DFT results

- AcCuSnSe3 in Cmcm: r²SCAN+rVV10 (remark: without LO-TO splitting) maximum zone-center phonon frequency (no LO-TO splitting) 175 cm⁻¹
- BrCaTe$_{2}$ in #5: r²SCAN+rVV10 enthalpy of formation -1.2 eV atom⁻¹
- NSiZr$_{3}$ in #63: DFT (r2SCAN) average volume per atom 17 Å³/atom
- Al$_{2}$BaPt$_{2}$ in #129: r²SCAN+rVV10 ρ 9.30 g/cc, energy relative to the most stable decomposition products 48 meV/atom, cohesive energy per atom 5.33 eV atom⁻¹, density of states at the Fermi energy 0.52 per eV per atom
- F$_{6}$H$_{3}$N in #146: the Bethe-Salpeter equation for an X-ray absorption spectrum (on r²SCAN's bands) N K-edge XANES first-peak cross section (BSE) 25.625 Mb
- ordered Hf$_{0.5}$Zr$_{0.5}$ in #187: PBEsol, quasi-harmonic to first order average linear thermal expansion coefficient at 300 K (PBEsol) 6.4 ppm/K, average linear thermal expansion coefficient from 300 to 1000 K calculated with PBEsol 6.7 ppm/K, Grüneisen γ (PBEsol, 300 K) 1.09
- Na2Zr(O2)3 in P-62m: DFT (r2SCAN) average volume per atom 14 Å³/atom
- ordered Ba$_{0.5}$Sr$_{0.25}$Ca$_{0.25}$ in #225: linear response in PBEsol total EPC strength 0.30